Simulation summary

At the LDA level, BaGeF₆ (barium hexafluorogermanate) in Fm3̄m (lattice fixed to that of BaSnF₆) shows a calculated energy gap of 5.8 eV.
According to r2SCAN, SrCoSi6 in P4/mmm (on the lattice of SrCoAl6) has a mean nearest-neighbor separation of 2.568 Å and an average distance from the Si site to its first coordination shell of 2.678 Å.
According to PBEsol, RhPdAg4 in Pmmm has a longitudinal wave velocity of the polycrystalline aggregate of 4.388 km s⁻¹, a transverse sound velocity v_t of the polycrystalline aggregate of 2.089 km s⁻¹ and a Debye temperature from elastic constants of 279.4 K.
At the LDA level, Ag₂ZnSnS₂Te₂ in Fmm2 shows a cell volume per atom of 26 A^3/atom.